Simulation summary

Calculations on As substituting for Te in Fr2ZnTe2 [C2/c] (1 in 12) with r2SCAN meta-GGA yield an a-axis length of 10.73 angstrom, a unit-cell parameter b of 15.57 angstrom, a lattice constant c of 7.205 angstrom, an average nearest-neighbor distance at the 2-coordinate dopant site of 2.498 angstrom and a relative change in volume per atom of -0.887 %.
With rev-vdW-DF2, we obtain for N substituting for S (site 2 of 2) in TaW3S2Se6 [P3m1] (1 in 6) an energy of substitution of 1.78 eV.
Calculations on the (100) surface of Mg2Zn2Al [P4/mbm] (6.6 Å film) with r2SCAN meta-GGA yield an E_surf of 1.03 J m⁻².
With vdW-DF-C09, we obtain for Y4Co2Pd [C2/m] a N(E) within ~0.4 eV of EF of 0.652 states/eV per atom.
With HISS, we obtain for a (110) surface slab of Sr2Au2Bi (roughly 14 angstroms thick, using the ordered phase's crystallographic axes, outermost strontium atoms replaced by barium) (remark: doubtful) a work function Φ of 1.91 eV.
With GW (G₀W₀@r²SCAN), we obtain for the neutral O vacancy (V_O) (site 2 of 8) in Mg3Ga2SnO8 [Cm] (simulation box of 28 atoms) a computed widest DOS gap near the Fermi level EF of 2.645 eV and a computed HOMO-LUMO energy gap ΔEHL of 2.645 eV.
With r2SCAN meta-GGA, we obtain for a (10-10)-oriented W2Fe3P surface [P6_3/mmc] (d_slab = 4.1 Å) a N(E) within ~0.2 eV of EF of 0.873 states/eV per atom, a spin polarization near EF of -18.29 % and a maximum local spin moment of 2.843 μB.
Calculations on a (001)-oriented ZrTiSn surface [P4/nmm] (d_slab = 7.7 Å) with r2SCAN meta-GGA yield a work function Φ of 3.59 eV.
With MEAM (force field), we obtain for PtNi2 [Cmcm] a cell volume per atom of 12.3 Å³/atom.
With r2SCAN meta-GGA, we obtain for a (010)-oriented CaMg5Pt6 surface [Cmmm] (d_slab = 6.4 Å) a work function Φ of 4.22 eV.
Calculations on a (100)-oriented SrMg2PtIn surface [I4mm] (d_slab = 10.9 Å) with r2SCAN meta-GGA yield a work function Φ of 3.24 eV.
With MACE-MPA-0 (machine-learned potential), we obtain for Zr2Zn3 [Cmcm] an E_f of -0.27 eV atom⁻¹.
Calculations on a (010) surface slab of VRh5 (~11 Å thick) with PBEsol+DMFT yield a long-time d-shell moment in the paramagnet (maximum over sites) of 0.113 μB, a largest equal-time local magnetic moment of any d shell of 1.814 μB and a mass enhancement factor of 1.206.
With DFT (PBEsol), we obtain for a (010)-oriented Ga2BP3 surface [Cm] (d_slab = 16.3 Å) an EA of 5.00 eV.
With DFT (PBEsol), we obtain for Ag replacing Ru (Ag_Ru) in NbRu2Cu [P4/mmm] (1 in every 16 substituted) an energy of substitution of 0.43 eV.
With r2SCAN meta-GGA, we obtain for Cs2CdPb [Cmcm] a hole conductivity effective mass (directional harmonic mean) of 0.757 m₀.